Calculated properties

| formula | symmetry | case | functional | remark | result |
|---|---|---|---|---|---|
| orthorhombic Sc₂SeS₂ | Immm | F at the S position (F_S), defect formation energy minimized over growth conditions | r2SCAN with HSE06 band edges | - | defect formation energy of the +1 charge state for E_F at the valence band edge -0.70 eV; defect formation energy of the 0 charge state for E_F at the valence band edge 1.41 eV |
| zinc blende CdTe | F4̄3m | As–vacancy defect pair (As_Te–Vac_Cd) | hybrid DFT (HSE06) | the host may rearrange around As_Te–v_Cd(0); the host may rearrange around As_Te–v_Cd(-1); As_Te–v_Cd can rearrange into a lower defect | metastable (0/−1) charge transition level above the VBM 0.56 eV; metastable (0/−1) charge transition level below the CBM 0.95 eV |
| monoclinic Mg₂Ge₃O₈ | C2/m | Al at the Ge position (Al_Ge), Wyckoff position 2a (0, 0, 0) | hybrid DFT (HSE06) | further charges may be stable | (0/−1) charge transition level above the VBM 0.90 eV; (0/−1) charge transition level below the CBM 4.41 eV |
| H-LaBO₃ | P2₁/m | (111̄) face, O-terminated, with O and O beneath | DFT (r2SCAN) | - | shift of the outer O atoms toward the vacuum, relative to the slab midplane -0.08 Å |
| monoclinic Mo₃ZrRb₂O₁₂ | C2/c | (110) face, terminated by O (out of RbMoO), with 2 O, RbMo (out of RbMoO) and RbO beneath | DFT (r2SCAN) | - | E_surf 0.2 J/m^2 |
| TiBi | P63/mmc | (10-11) surface, ending in half a plane of Ti over Bi | DFT (r2SCAN) | - | shift of the outer Ti atoms toward the vacuum, relative to the slab midplane -2.61 Å |
| PtP2O6F2 | P-3 | (01-13) surface, ending in F over half a plane of O, P, O, O, F, Pt and O, from the bulk band edges | hybrid DFT (HSE06) | - | conduction band minimum below the vacuum level 4.6 eV |
| B1 YN | - | Pm at the Y position (Pm_Y), defect formation energy minimized over growth conditions | r2SCAN with HSE06 band edges | - | formation energy with the Fermi level at midgap 0.16 eV |